MgCdZnO3 (space group P3m1), neutral O vacancy (next to 3 Mg and 1 Zn), 36-atom cell, from the pure elements by r²SCAN => ΔE_f 5.59 eV
TaSi2 (space group P3112, no. 151), H_i^0, Ta-rich environment, 27 atoms per supercell by GGA-PBEsol => ΔE_f 0.78 eV
LaYAl6 (space group P-6m2), neutral La vacancy, 48-atom cell, from the pure elements by PET-OMAD-S (machine-learned potential) => ΔE_f 2.51 eV
Al2GaN3 (space group Immm, no. 71), H_i^0, 30-atom supercell, referenced to the pure elements by MACE-MPA-0 (machine-learned potential) => ΔE_f 1.53 eV
CoPd (space group R-3m), neutral Pd vacancy, 32-atom cell, Co-rich by GGA-PBEsol => ΔE_f 2.00 eV
Hg3CdTe4 (space group P-43m, no. 215), V_Hg^0, 32-atom supercell, referenced to the pure elements by PET-OMat-S+D3(BJ) (machine-learned potential) => ΔE_f 1.22 eV
AlGaP2 (space group P3m1, no. 156), V_Al^0, 36-atom supercell, referenced to the pure elements by GGA-PBEsol => ΔE_f 4.85 eV
Hf2S (space group P63/mmc, no. 194), V_Hf^0, S-rich environment, 24 atoms per supercell by WC (remark: doubtful: it includes the strain energy of another functional's geometry) => ΔE_f 1.56 eV
Ge2Sc2Te5 (space group P-3m1, no. 164), Te_i^0, 36-atom supercell, referenced to the pure elements by MACE-MPA-0 (machine-learned potential) (remark: doubtful: it includes the strain energy of another functional's geometry) => ΔE_f 0.88 eV
InGaAl2P4 (space group Pm), neutral In interstitial, 32-atom cell, from the pure elements by GGA-PBEsol => ΔE_f 2.96 eV
Ge9Sn (space group R3m, no. 160), V_Ge^0 (site 5 of 9), Sn-rich environment, 30 atoms per supercell by GGA-PBE (remark: doubtful: it includes the strain energy of another functional's geometry) => ΔE_f 1.92 eV
TiTa3Si8 (space group C222, no. 21), H_i^0, 24-atom supercell, referenced to the pure elements by r²SCAN => ΔE_f 1.06 eV